ωB97M-V//r2SCAN+rVV10 predicts that the reaction O-Ti(OiPr)3* + H2O → O-Ti(OH)(OiPr)2* + iPrOH (co-reactant's ligand exchange; following O-H* + Ti(OiPr)4 → O-Ti(OiPr)3* + iPrOH; the grafted Ti is bonded to one O and one OH of the surface) on amorphous InGaZnO4 with an areal OH density of 6.9 groups/nm² (slab model with a 1.16 nm² lateral cell) (remark: not checked against measurements; one patch of a glass that a learned potential made) has an adsorption energy before reaction (negative if bound) of -0.93 eV, a net reaction energy including product desorption, from separated reactants to separated products of 0.14 eV, an E_rxn at the most stable site found (separated products vs. separated reactants) of 0.08 eV, an energy of reaction from isolated reactants to adsorbed products, before any product desorbs of -0.41 eV and a desorption energy of the gaseous product of 0.56 eV. rev-vdW-DF2//r2SCAN+rVV10 gives the ligand transfer O* + SO2Cl2 → O-SO2Cl* + Cl*, which hands Cl to a top Si atom (originally bonded to 4 O) on amorphous SiO2 at a free-OH density of 1.4 nm⁻² (periodic surface cell, 1.45 nm² in area) (remark: not checked against measurements; one patch of a glass that a learned potential made; the site is in a strained three-membered ring; the surface is metastable, as it has a lower form) an adsorption energy before reaction (negative if bound) of -0.53 eV, an E(product) − E(separated reactants) of -1.15 eV and a minimum ΔE_rxn over the sites sampled (separated reactants → product) of -1.30 eV. HSE06-D3(BJ)//r2SCAN+rVV10 predicts that the reaction SiH2Cl2(g) → SiH2Cl* + Cl* (dissociative adsorption; SiH2Cl goes to the Ge atom and Cl to the Si atom) at the two atoms of one dimer (bare Ge and bare Si) on otherwise H-passivated Ge(001)-2×1 surface (slab model with a 2.56 nm² lateral cell) (remark: not checked against measurements) has an adsorption energy before reaction (negative if bound) of -0.50 eV and an energy of the product relative to the separated reactants of -2.18 eV. RPBE//r2SCAN+rVV10 predicts that the etch step (*Si)3Si(OH) + H2O(g) → (*Si)2Si(OH)2 + *SiH (H2O breaking the Si-Si back bond) on Si(111), with one H on each top Si atom (1.15 nm² cell) (remark: not checked against measurements) has a reactant adsorption energy (negative if bound) of -0.16 eV and an E(product) − E(separated reactants) of 0.46 eV. HSE06-D3(BJ)//r2SCAN+rVV10 gives the etch step PF3(g) → F (on 1 Al) + PF2 (on 1 Al and 1 O) (PF3 breaking its P-F bond) on bare α-Al2O3(0001) (1.37 nm² cell) (remark: not checked against measurements) a reactant adsorption energy (negative if bound) of -0.78 eV and an E(product) − E(separated reactants) of -1.91 eV. RPBE//r2SCAN+rVV10 gives the reaction O-H* + SiH2(NEt2)2 → O-SiH2(NEt2)* + HNEt2 (first ligand exchange) on Ge(100)-(2×1) with one OH and one H per dimer, all OH on the same side of the dimer row (slab model with a 1.28 nm² lateral cell) (remark: not checked against measurements) an adsorption energy before reaction (negative if bound) of 0.49 eV, a net reaction energy including product desorption, from separated reactants to separated products of -0.41 eV, an E_rxn at the most stable site found (separated products vs. separated reactants) of -0.43 eV, an energy of reaction from isolated reactants to adsorbed products, before any product desorbs of -0.09 eV and a desorption energy of the gaseous product of -0.32 eV. r2SCAN+rVV10 gives the reaction N-H* + SiMe3(OMe) → N-SiMe3* + MeOH (first ligand exchange) on β-Si3N4(0001) bearing 6.0 NH2 groups and 6.0 NH groups per nm² (slab model with a 1.50 nm² lateral cell) (remark: not checked against measurements) an adsorption energy before reaction (negative if bound) of -0.49 eV, a net reaction energy including product desorption, from separated reactants to separated products of 0.20 eV, an energy of reaction from isolated reactants to adsorbed products, before any product desorbs of -0.05 eV and a desorption energy of the gaseous product of 0.25 eV. HSE06-D3(BJ)//r2SCAN+rVV10 predicts that the reaction GeH4(g) → GeH3* + H* (dissociative adsorption) at the two atoms of one dimer (bare Si and bare Si) on clean Si(001)-(2×1) with a single substitutional Sb in the top layer, at the nearest equivalent site not directly bonded to the reaction site (slab model with a 2.36 nm² lateral cell) (remark: not checked against measurements) has an adsorption energy before reaction (negative if bound) of -0.51 eV and an energy of the product relative to the separated reactants of -2.53 eV. rev-vdW-DF2//r2SCAN+rVV10 predicts that the etch step CH3F(g) → CH3 (on 1 Si) + F (on 1 Si) (CH3F breaking its C-F bond) on bare 4H-SiC(11-20) (periodic surface cell, 1.07 nm² in area) (remark: not checked against measurements) has an adsorption energy before reaction (negative if bound) of -0.66 eV. HSE06-D3(BJ)//r2SCAN+rVV10 gives the reaction SiMe3Cl → SiMe3* + Cl* (dissociative adsorption) on bare monoclinic HfO2(-111) (1.31 nm² cell) (remark: not checked against measurements) an adsorption energy before reaction (negative if bound) of -0.99 eV and an energy of the product relative to the separated reactants of -2.44 eV. HSE06-D3(BJ)//r2SCAN+rVV10 predicts that the ligand transfer O* + Hhfac → O-H* + hfac*, which hands hfac to a top Mo atom (originally bonded to 6 O) on bare α-MoO3(010) (1.29 nm² cell) (remark: not checked against measurements; the slab may be too thin) has an adsorption energy before reaction (negative if bound) of -0.39 eV. r2SCAN+rVV10 gives the reaction Mg(C5H5)2(g) + NH2* → NH(MgC5H5)* + C5H6(g) (exchange with a surface group; the two bonds swap partners) at a surface Ga atom on GaN(0001) with co-adsorbed H on surrounding sites (three out of four top-layer atoms carry H, as does an Ga next to the site, 1.05 nm² simulation cell) (remark: not checked against measurements; the surface rearranged as it relaxed) an adsorption energy before reaction (negative if bound) of -1.36 eV, a net reaction energy including product desorption, from separated reactants to separated products of 0.25 eV, an energy of reaction from isolated reactants to adsorbed products, before any product desorbs of -0.26 eV and a desorption energy of the gaseous product of 0.51 eV. HSE06-D3(BJ)//r2SCAN+rVV10 gives the ligand transfer F* + Hacac → acac* + HF, which hands acac to a top In atom (originally bonded to 6 F) on InF3(01-12) surface (periodic surface cell, 1.17 nm² in area) (remark: not checked against measurements) an adsorption energy before reaction (negative if bound) of -1.02 eV, an energy of reaction from the isolated reactants to the adsorbed products, without desorption of -0.68 eV and a reaction energy ΔE = E(separated products) − E(separated reactants), lowest-energy surface structure found of -0.41 eV. HSE06-D3(BJ)//r2SCAN+rVV10 gives the etch step *Zr + *OH + HF(g) → *Zr-F + H2O(g) (HF turning OH into H2O) on hydroxylated m-ZrO2(-111) [4.5 bridging OH nm⁻²] (periodic surface cell, 1.33 nm² in area) (remark: not checked against measurements) an adsorption energy before reaction (negative if bound) of -0.85 eV, a reaction energy ΔE = E(separated products) − E(separated reactants) of -0.53 eV, an energy of reaction from the isolated reactants to the adsorbed products, without desorption of -1.74 eV and a product desorption energy of 1.21 eV. r2SCAN+rVV10 gives the etch step HCl(g) → Cl (on 1 W) + H (on 1 O) (HCl splitting its H-Cl bond, starting over W and O) on clean (001) facet of m-WO3 (periodic surface cell, 1.08 nm² in area) (remark: not checked against measurements) an adsorption energy before reaction (negative if bound) of -0.64 eV and an E(product) − E(separated reactants) of -0.69 eV. RPBE//r2SCAN+rVV10 gives the etch step *AsH + HBr(g) → Br (on 2 Ga) + *AsH-H (HBr splitting its H-Br bond) on GaAs(100)-(2×2), ending in As dimers with one H each (1.28 nm² cell) (remark: not checked against measurements) an adsorption energy before reaction (negative if bound) of 0.09 eV and an E(product) − E(separated reactants) of -0.50 eV. r2SCAN+rVV10 gives the ligand transfer F* + AlCl(CH3)2 → Cl* + AlF(CH3)2, which hands Cl to a top Ga atom (originally bonded to 5 F) on GaF3(01-12) surface at its five-coordinated site (periodic surface cell, 2.01 nm² in area) (remark: not checked against measurements) an adsorption energy before reaction (negative if bound) of -2.33 eV. RPBE//r2SCAN+rVV10 gives the etch step HF(g) → F (on 3 Pd) + H (on 3 Pd) (HF breaking its H-F bond) on bare Pd(111) surface (periodic surface cell, 1.05 nm² in area) (remark: not checked against measurements; its electronic state is in doubt) an adsorption energy before reaction (negative if bound) of 0.03 eV and an E(product) − E(separated reactants) of 0.54 eV. HSE06-D3(BJ)//r2SCAN+rVV10 predicts that the reaction PH3(g) → PH2* + H* (dissociative adsorption) at the two atoms of one dimer (bare Si and bare Si) on clean Si0.25Ge0.75(001)-(2×1) strained to Si (−3.0%) (slab model with a 2.36 nm² lateral cell) (remark: not checked against measurements; one random arrangement of the alloy) has an adsorption energy before reaction (negative if bound) of -1.34 eV and an energy of the product relative to the separated reactants of -2.34 eV. rev-vdW-DF2//r2SCAN+rVV10 gives the etch step HCl(g) → Cl (on 3 Cu) + H (on 3 Cu) (HCl breaking its H-Cl bond) on bare Cu(111) (0.88 nm² cell) (remark: not checked against measurements) an adsorption energy before reaction (negative if bound) of -0.17 eV and an E(product) − E(separated reactants) of -1.22 eV. r2SCAN+rVV10 gives the etch step CCl4(g) → CCl3 (on 1 Ru) + Cl (on 1 Ru), where the CCl3 is held only through its Cl, with no bond from its C to the surface (CCl4 breaking its C-Cl bond) on clean RuAl(110) surface (periodic surface cell, 1.00 nm² in area) (remark: not checked against measurements; r2SCAN+rVV10's magnetism here may be an artefact) an adsorption energy before reaction (negative if bound) of -1.44 eV. RPBE//r2SCAN+rVV10 predicts that the etch step *TiF2 + HCl(g) → *TiF2-Cl + H (on 1 O) (HCl splitting its H-Cl bond) on fluorinated rutile TiO2(110), with 5.2 terminal F and 5.2 bridging F per nm² (at a site where one Ti atom starts bonded to O at 1.86, O at 1.90, O at 1.90, O at 2.02, F at 1.97, F at 1.97 Å, 1.15 nm² cell) (remark: not checked against measurements; sensitive to the slab's thickness; the surface is metastable, as it has a lower form) has an adsorption energy before reaction (negative if bound) of 0.06 eV. RPBE//r2SCAN+rVV10 predicts that the ligand transfer F* + Hhfac → hfac* + HF, which hands hfac to a top Al atom (originally bonded to 5 F) on α-AlF3(01-12) at its fivefold-coordinated site (periodic surface cell, 1.92 nm² in area) (remark: not checked against measurements) has an adsorption energy before reaction (negative if bound) of -0.34 eV and a reaction energy ΔE = E(separated products) − E(separated reactants) of 0.38 eV. r2SCAN+rVV10 gives the reaction Ge2H6(g) → GeH3* + GeH3* (dissociative adsorption; GeH3 goes to the Si atom and GeH3 to the Sn atom) at the two atoms of one dimer (bare Si and bare Sn) on otherwise H-passivated Si(001)-2×1 surface (slab model with a 2.36 nm² lateral cell) (remark: not checked against measurements) an adsorption energy before reaction (negative if bound) of -0.63 eV and an energy of the product relative to the separated reactants of -2.19 eV. ωB97M-V//r2SCAN+rVV10 predicts that the reaction O-H* + MoO2Cl2 → O-MoO2Cl* + HCl (first ligand exchange) on rutile SnO2(110), hydroxylated with 4.7 terminal OH/nm² and 4.7 bridging OH/nm² (slab model with a 1.29 nm² lateral cell) (remark: not checked against measurements; sensitive to the slab's thickness) has an adsorption energy before reaction (negative if bound) of -1.08 eV, a net reaction energy including product desorption, from separated reactants to separated products of -0.32 eV, an E_rxn at the most stable site found (separated products vs. separated reactants) of -0.41 eV, an energy of reaction from isolated reactants to adsorbed products, before any product desorbs of -0.44 eV and a desorption energy of the gaseous product of 0.12 eV. rev-vdW-DF2//r2SCAN+rVV10 gives the reaction Si2H6(g) → Si2H5* + H* (dissociative adsorption; Si2H5 goes to the Ge atom and H to the Sn atom) at the two atoms of one dimer (bare Ge and bare Sn) on otherwise H-covered Ge(001)-2×1 (2.56 nm² cell) (remark: not checked against measurements) an adsorption energy before reaction (negative if bound) of -0.39 eV and an energy of the product relative to the separated reactants of -0.98 eV.